DFT results

1. low-density amorphous InGaZnO4 (5.24 g/cm³), Zn atom (bonded to 4 O at 1.90 to 2.08 Å), defect-free, melt-quenched sample 7: DFT-r2SCAN (remark: such values missed their lab check; a learned potential made the glass; the sign means little, as η is near 1) nuclear quadrupole coupling constant C_Q of ⁶⁷Zn -20.0 MHz, η (EFG) 0.90